AlB2-type MgB2 (P6/mmm), dilute Fe solute / r2SCAN meta-GGA / enthalpy of solution of Fe substituting for Mg: 0.39 eV / heat of solution of iron on the magnesium sublattice at the solubility limit: 0.85 eV / Fe_Mg defect relaxation volume ΔV_rel: -4.9 Å³ / Fe_Mg–vacancy binding energy: -0.08 eV